ordered Cu2Cd0.5Zn0.5SiS4 (No. 111) / DFT-r2SCAN / bulk modulus K: 85 GPa
CsDyS2 (P63/mmc) / optB86b-vdW / V/N: 28.3 Å^3/atom
Ge1 La1 Ti1 (No. 129) / DFT-r2SCAN / magnetic moment per atom: 0.00 μ_B/atom
Lu3Pd4 (R-3) / r²SCAN+rVV10 / magnetic moment per atom: 0.00 μ_B/atom
Heusler Fe2VSi / DFT-r2SCAN / magnetic moment per atom: 0.00 μ_B/atom
Nb3 Tc2 (No. 139) / DFT-r2SCAN / average surface energy γ_avg of the Wulff particle: 2.853 J/m^2 / relative area of the most exposed facet family in the Wulff construction: 40 % / flatness of the minimum-surface-energy crystal shape: 1 / crystal elongation from the Wulff construction: 1 / particle sphericity from the Wulff construction: 0.96 / formation energy of a 5 nm nanoparticle: 0.007 eV atom⁻¹
Pb3 Si1 Zr5 (No. 193) / DFT-r2SCAN / magnetic moment per atom: 0.00 μ_B/atom
Pd8 Y1 (No. 139) / DFT-r2SCAN / formation energy per atom: -0.40 eV atom⁻¹
As4 La3 Rh7 (No. 12), (112) surface plane / DFT-r2SCAN / CH3 adsorption energy (r2SCAN): 0.14 eV
L10 CoPt / DFT-r2SCAN / minimum anti-site pair energy: 0.51 eV
ZnSe (zinc monoselenide) (No. 186) / r²SCAN+rVV10 / crystal density: 5.34 g/cc / decomposition energy (negative if stable): -493 meV/atom / atomization energy per atom: 3.02 eV atom⁻¹ [experimental value: ZnSe (F-43m): density = 5.266 g/cm³; ZnSe (zincblende, F-43m): cohesive energy = 2.7 eV per atom]
C1 Ta3 Zn3 (No. 227) / DFT-r2SCAN / shear modulus of elasticity: 126 GPa / Young's modulus E: 309 GPa
Al2 Mg1 N4 Si1 (No. 31) / DFT-r2SCAN / average surface energy γ_avg of the Wulff particle: 2.43 J/m^2 / relative area of the most exposed facet family in the Wulff construction: 34 % / flatness of the minimum-surface-energy crystal shape: 1.11 / formation energy of a 5 nm nanoparticle: -1.285 eV atom⁻¹
Na1 Se5 Sn4 (No. 87), (100) surface plane / r²SCAN+rVV10 / WF: 4.49 eV
A-gadolinium sesquioxide / DFT-r2SCAN / maximum local magnetic moment: 6.84 μ_B / μ_0M_s: 0.00 T / FM stabilisation energy against the most favourable competing order: -5 meV per magnetic atom
orthorhombic Y2TiO5 (Pnma) / DFT-r2SCAN / V/N: 13.4 Å^3/atom
S1 Sb3 Zr5 (No. 193) / DFT-r2SCAN / formation energy per atom: -1.06 eV atom⁻¹
BaIn2P2 (P21/m) / r²SCAN+rVV10 / magnetic moment per atom: 0.00 μ_B/atom
Sr7Mg16VO24 (P1) / PBE0 / formation energy per atom: -2.68 eV atom⁻¹
Sc3AuN (Imma), (100) surface / DFT-r2SCAN / E_surf: 1.69 J/m^2
Bi2 O6 Te1 (No. 64) / DFT-HSE06 / calculated minimum direct band gap: 2.90 eV / calculated SOC-corrected band gap: 2.85 eV
V2Os3Al (P4/mmm) / DFT-r2SCAN / magnetic moment per atom: 0.00 μ_B/atom
Cr1 Si1 V6 (No. 200) / DFT-r2SCAN / bulk modulus K: 186 GPa
MgTiN2 (R-3m), Sb on Ti's site / a hydrogen-like model (on r²SCAN's band mass) (remark: a hydrogen-like estimate) / donor ionization energy: 0.00 eV / depth of the deepest CTL from the closest band edge: 0.00 eV